First-principles data

GGA-PBEsol run on TiV2C2, (11-20)-oriented slab, ~7 Å thick, indexed on the ordered crystal's axes, outermost Ti replaced by Zr finished: work function φ = 3.4 eV
r2SCAN+D3(BJ) run on Zr2Ta2Rh(1 0 1) slab (No. 139), t_film = 13.0 Å finished: D(E) averaged from about 0.2 eV below to about 0.2 eV above E_F = 0.903 states/eV per atom